bare monoclinic ZrO2(001), ordered monolayer of the phosphonic acid C4H11O3P (R-PO(OH)2 → RPO3H* + H*, R = butyl, H* on a surface anion), 2.48 molecules per nm², 2 per cell / r²SCAN+rVV10 on rev-vdW-DF2 geometries (remark: this kind of calculation missed its lab check; such changes were mostly too negative; the surface may rebuild to a lower form; protons moved, so the layer isn't quite the equation's product; includes a rearrangement of the surface) / work function change upon coating (vacuum level shift, no band bending): -1.73 eV
adsorbate-free rutile-type SnO2(110), ordered monolayer of the thiol C11H24S (R-SH → RS* + H*, R = undecyl, H* on a surface anion), molecular coverage 4.66 nm⁻², 2 per periodic cell / r²SCAN+rVV10 on rev-vdW-DF2 geometries (remark: this kind of calculation missed its lab check; sensitive to the slab's thickness; such changes were mostly too negative; may be far off, as the layer closes the slab's gap) / work function change upon coating (vacuum level shift, no band bending): -2.35 eV